compound & space group & method & remark & result \\
\hline
In$_{3}$Lu$_{6}$N$_{2}$P & C2/m & PET-OMat-S (machine-learned potential) & - & energy of formation -1.03 eV/atom \\
Co$_{3}$Ge$_{4}$Ir & Pm & DFT (LDA) & doubtful: it includes the strain energy of another functional's geometry & energy of formation -0.26 eV/atom \\
AuGa$_{2}$La & R$\bar{3}$m & PET-OMAD-S (machine-learned potential) & - & lowest optical phonon at the zone centre (negative if imaginary) 24.29 cm⁻¹ \\
AlHfPt$_{5}$ & P4/mmm & DFT-r2SCAN & - & resistivity from phonons at 300 K (in the basal plane) 7.219 μΩ cm; resistivity from phonons at 300 K (along c) 16.56 μΩ cm; electron-phonon coupling constant λ 0.157; electrons' mean free path at 300 K 27.04 nm \\